ScAgZn6 (Amm2) / r²SCAN / formation enthalpy: -0.12 eV/atom
magnesium orthostannate (C2/m, monoclinic), +1.5% strain along the [100] axis, no transverse cell relaxation / r²SCAN / mean NN distance: 1.975 Å / smallest first-neighbour distance of oxygen: 1.961 Å / maximum first-shell O–neighbour separation r_max: 2.133 Å
Li4Ga4Se7Te (P3m1, trigonal) / r²SCAN+D3(BJ) / crystallographic density Dx: 4.644 g/cm3 / mean NN distance: 2.528 Å / cell parameter a: 3.783 Å / c lattice constant: 28.48 Å / Li-site bond length averaged over the 4 nearest neighbours: 2.557 Å
La2NiSnO6 (P4/mmm), at 3 GPa / DFT-LDA / density of electronic states g(E) within roughly 0.2 eV on either side of the Fermi level: 0.149 states/eV per atom / spin polarization ratio near the Fermi energy: 0.76 % / largest local spin magnetic moment μ_spin: 0.461 μ_B
Ti6Y2N (P-3m1, trigonal) / HSE03 (remark: without LO-TO splitting) / highest phonon wavenumber at q = 0 (without LO–TO splitting): 577 cm^-1
C14H10 (P21), at 1.5 GPa / optB88-vdW / calculated minimum direct band gap: 2.405 eV
In2ZnSiO4 (C2/m, monoclinic), (001) plane strained biaxially by +4.5%, remaining dimensions unchanged / r²SCAN / optical reflectivity at a wavelength of 589 nm: 46.81 % / n(589 nm): 2.642 / Im(ñ) at 589 nm: 2.570 / n(193 nm): 1.453 / Im(ñ) at 193 nm: 0.850
Cr3Sn (Pm-3n, cubic) / SevenNet-0 (machine-learned potential) (remark: without LO-TO splitting) / highest phonon wavenumber at q = 0 (without LO–TO splitting): 289 cm^-1
Ti2MoC2 (P-6m2, hexagonal) / PET-OMAD-S (machine-learned potential) / formation enthalpy: -0.56 eV/atom
CaSnCd2O4 (Aem2, orthorhombic) / DFT-LDA (remark: doubtful: it includes the strain energy of another functional's geometry) / ΔE relative to the Pmm2 configuration: -88.61 meV atom⁻¹
PdNiGe2 (P21/m, monoclinic), P = 6 GPa / r²SCAN / volume: 14.2 A^3/atom
ordered Hf0.5Zr0.5V2 (Cm, monoclinic) / GGA-PBEsol / density of electronic states g(E) within roughly 0.4 eV on either side of the Fermi level: 1.810 states/eV per atom
Cr2Co2C (R-3m, rhombohedral) / vdW-DF2 / formation enthalpy: 0.11 eV/atom
Ag7Au (C2/m), on the lattice of Ag7Cu / EAM (force field) / bulk elastic modulus: 120 GPa
SrMoF6 (Fm-3m, cubic) / GGA-PBEsol / volume: 20.5 A^3/atom
GeTe2 (I4/mcm) / HSE / density of electronic states g(E) within roughly 0.2 eV on either side of the Fermi level: 0.116 states/eV per atom
NiPbH6 (R-3m, rhombohedral) / vdW-DF-cx / calculated band gap: 2.44 eV
Mg4SSe2Te (C222, orthorhombic) / HSE / calculated band gap: 3.20 eV
ordered Ba0.25Ca0.75O (Pm-3m, cubic) / r²SCAN / bulk elastic modulus: 99 GPa
Sr2Te3 (P-1, triclinic) / MGGAC (remark: doubtful) / hole effective mass (harmonic mean over directions): 0.786 m₀
V4N (Pm-3m, cubic), (110)-plane biaxial strain: +0.5% / GGA-PBEsol / volume: 11.7 A^3/atom
BePbPSb (Cc, monoclinic) / HSE / volume: 24.4 A^3/atom
orthorhombic strontium stannate (Pnma, orthorhombic), applied [001]–[010] shear of +5.4% / r²SCAN+D3(BJ)-ATM / hole effective mass (harmonic mean over directions): 1.788 m₀ / elastic strain energy: 10.77 meV atom⁻¹ / shear stress σs: 4.835 GPa
Mn7Sn (I4/mmm, tetragonal) / MACE-MPA-0 (machine-learned potential) (remark: not the ground state) / volume: 12.4 A^3/atom